We ran GGA-PBEsol on orthorhombic Hf2SnGeO8 [#65] (+1% biaxial strain in the (001) plane) and found that its lowest optical phonon frequency at Γ (imaginary shown as negative) is 87.36 1/cm, its average ε∞ is 4.624 and its isotropically averaged refractive index n(λ → ∞) is 2.150.
When Mg3CdS4 [P-43m] (-4.5% biaxial strain in the (111) plane, other dimensions held) is calculated with GLLB-SC, the harmonic average of the effective mass of holes over crystal directions is 0.695 m0.
We ran GGA-PBE on Pt2TlS3 [P-3m1] (+1.5% biaxial strain in the (0001) plane) and found that its a is 7.310 Å, its c-axis length is 6.105 Å, its volumetric mass density is 8.119 g/cm³, its average nearest-neighbour interatomic distance is 2.495 Å, its d_min(S–first shell) is 2.366 Å and its d_max from S to its first coordination shell is 2.434 Å.
We ran PBE+U+D3(BJ) on monoclinic Na2CuSi2O6 [#14] and found that its net magnetic moment μ is 0.09 μB/atom.
We ran GGA-PBEsol on In3P2As [Cc] (-0.5% uniaxial strain along [001]) and found that its computed Eg (direct) is 0.212 eV.
We ran WC on Sn2Ge2SeS2Te [P1] (remark: doubtful: it includes the strain energy of another functional's geometry) and found that its ΔE relative to the Pm ordered structure (67% unlike pairs) is -0.327 meV per atom.
We ran GGA-PBE on orthorhombic Mn5NiSnGe [#38] and found that its computed energy band gap is 0.00 eV.
When trigonal Al3B5Sb8 [#156] is calculated with PBE+D3(BJ), the a is 3.698 Å, the c-axis length is 27.46 Å, the volumetric mass density is 5.665 g/cm³ and the average nearest-neighbour interatomic distance is 2.262 Å.